SiCl3N(CH3)2 adsorbed on Co/Si-terminated CoSi2(110); optB88-vdW//rev-vdW-DF2 (remark: the same calculation in rev-vdW-DF2 missed its lab check); surface binding energy of the adsorbate, Eb (negative if bound): -0.85 eV; ΔEf (references: CH4(g), NH3(g), SiH4(g), HCl(g), H2(g)): -2.07 eV
molybdenum cluster (n = 3) on a bare monoclinic-phase HfO2(-111) substrate, lowest-energy isomer identified, without surface reaction; DFT-PBEsol (remark: the same calculation in r2SCAN+rVV10 missed its lab check; a much lower form may have been missed; the flat form isn't level); formation energy per atom with respect to bulk metal: 2.93 eV; energy released per atom on forming the adsorbed cluster from free gas-phase atoms (positive if exothermic): 4.19 eV
Al(H) Σ11 (113)/[1-10] symmetric tilt grain boundary, fcc Al host with H at the boundary, most stable interstitial site, solute coverage of 1 atom per 0.93 nm²; DFT-r2SCAN (remark: this method missed its lab check); segregation energy from interstitial solution in bulk aluminum (negative when the solute is bound): -0.24 eV
adsorbed SiCl(CH3)3 on the bare (110) facet of InP, undissociated, 0.68 molecules/nm²; rev-vdW-DF2//r2SCAN+rVV10 (remark: the same calculation in r2SCAN+rVV10 missed its lab check); adsorption energy, negative when adsorption is favourable: -0.57 eV
amorphous Ga-Zn oxide (Ga:Zn = 1:2), Zn atom (bonded to 3 O and 1 H; to 5 O without the defect; 1.78 Å from the defect) at an O vacancy holding two H (charge 0; as two H on metals; the missing O was bonded to 2 Ga and 1 Zn; nearest metals Ga at 1.8 Å, Zn at 2.0 Å, Zn at 2.5 Å, Zn at 2.6 Å and Zn at 3.5 Å); LAK on r2SCAN geometries (remark: such values missed their lab check; a learned potential made the glass; includes a lasting rearrangement of the glass); zinc-67 quadrupolar coupling C_Q: 22.7 MHz
MoO2Cl2 adsorbed on Si(110)-(1×1)-H with monolayer H termination of the top Si atoms, undissociated, 0.80 molecules/nm²; ωB97M-V//r2SCAN+rVV10 (remark: not checked against measurements; at best metastable, as a reacted form is lower in r2SCAN+rVV10); adsorption energy, negative when adsorption is favourable: -0.40 eV
cubic scandium trialuminide (No. 221), Cu_Al; r2SCAN + defect scattering theory (remark: not checked against measurements); Δρ0/c in the dilute limit: 4.08 μΩ cm per at.%
gas-phase dissociation AsCl2(NHtBu) → AsCl(NHtBu) + Cl; r2SCAN-D4//ωB97X-D3(BJ) (remark: not checked against measurements); bond strength (BDE, 0 K): 3.33 eV